Simulation summary

[r2SCAN] C substituting for Si at the coincidence interface of Si-terminated NiSi2(111) with N-terminated TiN(111), most stable site, one solute atom per 0.88 nm², matched at 7:12 surface cells, rotated by 10.9°, TiN strained by -2.8% and -2.8% (remark: an idealized interface, with no sites tried inside the TiN): nearest Si neighbor distance of the C solute = 1.89 Å, nearest Ni neighbor distance of the C solute = 1.91 Å, Bader charge on the C solute atom = -2.23 e, Voronoi polyhedral volume of the C solute atom = 10.3 Å3